DFT results

compound; symmetry; system; theory; remark; result
Nb₇Ta; I4/mmm, #139; -; r2SCAN meta-GGA; -; volume 18.0 Å³ per atom
Sn₆STe₅; P-3m1, #164; -4.5% (10-10) biaxial strain; GGA-PBEsol; -; volume 28.3 Å³ per atom
KHfF₅; Immm, #71; -; SevenNet-0 (machine-learned potential); -; formation energy -3.56 eV per atom
BaLa₂ZnSe₅; I4/mcm, #140; -; GGA-PBEsol; -; lowest optical phonon at the zone centre (negative if imaginary) 55.19 cm⁻¹
Y₂HfNbSi₂; P-4m2, #115; -; r2SCAN meta-GGA; -; "density of states within about 0.2 eV of the Fermi level 0.716 states/eV per atom; Drude plasma energy (mean over directions) 2.573 eV; Drude plasma energy (in the basal plane) 2.852 eV; Drude plasma energy (along c) 1.897 eV; resistivity times mean free path, ρλ (mean over directions) 25.23 10⁻¹⁶ Ω m²; resistivity times mean free path, ρλ (in the basal plane) 20.34 10⁻¹⁶ Ω m²"
AgIn5; P4/mmm; -; r2SCAN meta-GGA; -; density of states within about 0.2 eV of the Fermi level 0.425 states/eV per atom
LuAl2N3; Imm2; -; SCAN+rVV10; -; hole mass (harmonic mean over directions) 1.512 m_e
Ti₂MoC₂Si; P6₃mc, #186; -; GGA-PBEsol; -; formation energy -0.74 eV per atom
In₄AlPAs₄; Imm2, #44; [100] axis strained uniaxially by +1%; r²SCAN+D4; -; "energy relative to the unstrained cell 0.718 meV/atom; uniaxial stress, positive in tension 0.867 GPa"
KC; Immm; -; HSE06 hybrid DFT; -; computed smallest direct gap 4.553 eV
GaB2P3; P3m1; +1.6% biaxial strain in the (0001) plane, other dimensions held; r2SCAN meta-GGA; -; "mean distance to the nearest neighbour 2.034 Å; shortest distance from Ga to its first shell of neighbours 2.235 Å; longest distance from Ga to its first shell of neighbours 2.344 Å"
CsRbO; F-43m, #216; -; MS1; -; computed smallest direct gap 2.536 eV
Ca2Si; Fm-3m; -; r2SCAN meta-GGA; -; lowest optical phonon at the zone centre (negative if imaginary) 194.0 cm⁻¹
Sn₃Ge₂CPb₂; R3m, #160; -; SCAN+rVV10; -; density of states within about 0.4 eV of the Fermi level 0.240 states/eV per atom
HfMo₂PtS₈; C2/m, #12; -; SevenNet-0 (machine-learned potential); -; formation energy -0.74 eV per atom
CdYZn4; P6/mmm; on the lattice of MgYZn4; r2SCAN meta-GGA; -; "mean distance to the nearest neighbour 2.663 Å; mean distance from the Cd site to its 14 nearest neighbours 2.978 Å"
Hg₂GeSiAs₄; I-4, #82; [001] axis strained by +2%, remaining dimensions unchanged; HSE06 hybrid DFT; -; "energy relative to the unstrained cell 2.920 meV/atom; uniaxial stress, positive in tension 1.751 GPa"
LaSc₄P₄As; Imm2, #44; -; SevenNet-l3i5 (machine-learned potential); -; "shear modulus (Hill average) 35.55 GPa; Young's modulus (Hill average) 93.81 GPa; highest zone-centre vibration of the computed cell 325.1 cm⁻¹; energy of mixing from La5P4As and Sc5P4As in the Immm structure 60.54 meV/atom; Poisson's ratio (Hill average) 0.320; longitudinal speed of sound in a polycrystal 5.707 km/s"
TiMo2Cr; P4/mmm; -; HSE06 hybrid DFT; -; computed band gap 0.00 eV
Sr₃MgO; Pm-3m, #221; -; AM05; -; computed band gap 0.00 eV
Sc₂InAl₂N₅; R-3m, #166; -; PET-MAD-S 1.6 (machine-learned potential); doubtful: the k-mesh, or the interpolation on it, may be too coarse; "mean lattice thermal conductivity at 300 K 9.987 W/(m K); lattice thermal conductivity along the c axis at 300 K 7.256 W/(m K); mean lattice thermal conductivity at 300 K with a single isotope of each element 9.992 W/(m K)"
Y₃Sc₂InN₆; C2/m, #12; [010] axis strained uniaxially by +2.4%; MACE-MPA-0+D3(BJ) (machine-learned potential); -; volume 13.3 Å³ per atom
CoPdNi₂; R3m, #160; +1.2% (0001) biaxial strain; DFT-LDA; -; "density of states within about 0.2 eV of the Fermi level 1.363 states/eV per atom; mean Fermi velocity 2.572 10⁵ m/s; spin polarisation near the Fermi level -71.15 %; largest spin moment on one atom 1.753 μB"
NaIr₂; Fd-3m, #227; -; GGA-PBEsol; -; lowest optical phonon at the zone centre (negative if imaginary) -70.75 cm⁻¹